DFT results

1. Ti₃SiC₂ in #194, vacancy-mediated Ge diffusion, on Si's site, paired with a vacancy of Si: r²SCAN (remark: not checked against measurements; activation energies built on it missed their lab check) activation energy for migration within the (001) plane 0.67 eV, E_saddle,max (solute hops) − E_min (solute–vacancy pair) 0.67 eV
2. cubic Sc₂O₃ in #206, diffusion of interstitial La, path: the lowest for long-range travel, charge +3: r²SCAN (remark: not checked against measurements) E_m 2.70 eV
3. TiC in #225, vacancy-mediated K diffusion, on Ti's site, paired with a vacancy of Ti: RPBE on r2SCAN geometries (remark: not checked against measurements; an upper bound; a lower path may be missing; activation energies built on it missed their lab check) barrier to long-range 3D migration 4.84 eV, E_saddle,max (solute hops) − E_min (solute–vacancy pair) 1.13 eV
4. theta-Al₂O₃, O-vacancy-assisted migration of O-site S, path: the lowest for long-range travel along one line, charge +2: r²SCAN (remark: not checked against measurements) E_m 2.23 eV
5. RhSi in #62, diffusion of interstitial Ru, axes b < a < c: RPBE on r2SCAN geometries (remark: not checked against measurements) E_m along [010] 1.23 eV, activation energy for migration within the (001) plane 2.16 eV, barrier to long-range 3D migration 2.24 eV, solution energy at the highest saddle point, relative to bulk Ru 4.07 eV, relative energy of the true interstitial configuration, referenced to the most stable configuration with the atom on a host site 0.26 eV, direct interstitial hopping barrier (no intermediate substitutional configuration) 1.76 eV
6. Mo3Si in Pm-3n, Nb migration by the interstitial mechanism: r²SCAN (remark: not checked against measurements) barrier to long-range 3D migration 1.69 eV, solution energy at the highest saddle point, relative to bulk Nb 9.08 eV, relative energy of the true interstitial configuration, referenced to the most stable configuration with the atom on a host site 1.12 eV, direct interstitial hopping barrier (no intermediate substitutional configuration) 0.97 eV
7. Ni₃Si in #221, vacancy-mediated In diffusion, starting from In on Ni's site and a vacancy of Ni, whose lowest pair has In moved to Si's site: PBEsol on r2SCAN geometries (remark: not checked against measurements; an upper bound; activation energies built on it missed their lab check) barrier to long-range 3D migration 1.31 eV, E_saddle,max (solute hops) − E_min (solute–vacancy pair) 0.43 eV
8. IrO₂ in #136, diffusion of interstitial Si: RPBE on r2SCAN geometries (remark: not checked against measurements) E_m along [001] 0.93 eV, barrier to long-range 3D migration 1.34 eV, solution energy at the highest saddle point, relative to bulk Si 1.73 eV
9. Al₃Nb in #139, vacancy-mediated Zr diffusion, on Al's site, paired with a vacancy of Al: PBEsol on r2SCAN geometries (remark: not checked against measurements; activation energies built on it missed their lab check) activation energy for migration within the (001) plane 1.32 eV, E_m (3D), upper bound 1.82 eV, E_saddle,max (solute hops) − E_min (solute–vacancy pair) 1.32 eV
10. V₂N in #162, vacancy-mediated Mg diffusion, on V's site, paired with a vacancy of V: optB86b-vdW on r2SCAN geometries (remark: not checked against measurements; activation energies built on it missed their lab check) activation energy for migration within the (001) plane 2.72 eV, E_m (3D), upper bound 2.72 eV, E_saddle,max (solute hops) − E_min (solute–vacancy pair) 1.39 eV
11. diffusion of the pair of substitutional Cl and a vacancy on Si sites in bulk fluorite CoSi2: PBEsol (remark: not checked against measurements) migration energy barrier 1.72 eV
12. diffusion of the interstitial N along the coincidence interface of tetragonal MoSi2(110) with Si-terminated 3C-SiC(111), matched at 4:9 surface cells, rotated by 0.1°, SiC strained by -2% and -2.3%: PBEsol (remark: the same calculation in r2SCAN missed its lab check; an idealized interface) activation energy for migration along [1̄11] 1.94 eV, in-plane hopping barrier perpendicular to [1̄11] 2.51 eV, migration barrier along the easiest direction, referenced to bulk 1.00 eV, migration barrier in the easiest direction minus the bulk's, plus the segregation energy -3.17 eV
13. HfSiO₄ in #141, diffusion of interstitial Sb, path: the lowest for long-range travel along one line, charge +3: PBEsol (remark: not checked against measurements) E_m 1.44 eV
14. Os in #194, vacancy-mediated Sn diffusion, on Os's site, paired with a vacancy of Os: r²SCAN (remark: not checked against measurements) activation energy for migration within the (001) plane 3.44 eV, E_m (3D), upper bound 3.59 eV, E_saddle,max (solute hops) − E_min (solute–vacancy pair) 1.12 eV, solute–vacancy binding energy (positive = attractive) 0.88 eV
15. GaP, diffusion of interstitial Sb, path: the lowest for long-range travel, charge -1: HSE06 (remark: not checked against measurements) E_m 1.78 eV
16. Pd₂Si in #189, vacancy-mediated Co diffusion, on Pd's site, paired with a vacancy of Pd: PBEsol on r2SCAN geometries (remark: not checked against measurements; a lower path may be missing; activation energies built on it missed their lab check) activation energy for migration within the (001) plane 1.75 eV, E_m (3D), upper bound 1.87 eV, E_saddle,max (solute hops) − E_min (solute–vacancy pair) 1.87 eV
17. Ti₅Si₃ in #193, diffusion of interstitial Be: optB86b-vdW on r2SCAN geometries (remark: not checked against measurements) E_m along [001] 1.34 eV, barrier to long-range 3D migration 2.54 eV, solution energy at the highest saddle point, relative to bulk Be 2.03 eV
18. ZrC in Fm-3m, Ta migration by the vacancy mechanism, on Zr's site, paired with a vacancy of Zr: optB86b-vdW on r2SCAN geometries (remark: not checked against measurements; a lower path may be missing; activation energies built on it missed their lab check) barrier to long-range 3D migration 5.50 eV, E_saddle,max (solute hops) − E_min (solute–vacancy pair) 5.50 eV
19. Au in Fm-3m, Sc migration by the vacancy mechanism, on Au's site, paired with a vacancy of Au: optB86b-vdW on r2SCAN geometries (remark: not checked against measurements) barrier to long-range 3D migration 0.96 eV, E_saddle,max (solute hops) − E_min (solute–vacancy pair) 0.96 eV, solute–vacancy binding energy (positive = attractive) 0.02 eV
20. ZrB₂ in #191, vacancy-mediated Rh diffusion, on Zr's site, paired with a vacancy of Zr: RPBE on r2SCAN geometries (remark: not checked against measurements; activation energies built on it missed their lab check) activation energy for migration within the (001) plane 4.53 eV, E_saddle,max (solute hops) − E_min (solute–vacancy pair) 2.35 eV
21. hexagonal La₂O₃, La-vacancy-assisted migration of La-site Ca, path: the lowest for long-range travel within one plane, charge -4: PBEsol (remark: the pair may not be bound; not checked against measurements) E_m 1.69 eV
22. MoSi₂ in #139, vacancy-mediated Pd diffusion, on Mo's site, paired with a vacancy of Mo: PBEsol on r2SCAN geometries (remark: not checked against measurements; an upper bound; activation energies built on it missed their lab check) activation energy for migration within the (001) plane 6.17 eV, E_m (3D), upper bound 7.13 eV, E_saddle,max (solute hops) − E_min (solute–vacancy pair) 4.88 eV
23. diffusion of the pair of substitutional S and a vacancy on Co sites along the coincidence interface of Si-terminated CoSi2(111) with Ta-terminated WC-type TaN(0001), matched at 7:12 surface cells, rotated by 10.9°, TaN strained by -2.2% and -2.2%: r²SCAN (remark: this method missed its lab check; an idealized interface; the defect's lowest form includes an antisite, and might come apart; a path might leave an antisite behind; a lower path may exist) activation energy for migration along [1̄01] 3.67 eV, activation energy for migration along [12̄1] 3.67 eV, migration barrier along the easiest direction, referenced to bulk 1.26 eV, migration barrier in the easiest direction minus the bulk's, plus the segregation energy -0.06 eV
24. MoN in #62, diffusion of interstitial Sn, axes b < c < a: optB86b-vdW on r2SCAN geometries (remark: not checked against measurements; the perfect host can distort, which makes this less sure) E_m along [010] 2.92 eV, barrier to long-range 3D migration 3.39 eV, solution energy at the highest saddle point, relative to bulk Sn 13.82 eV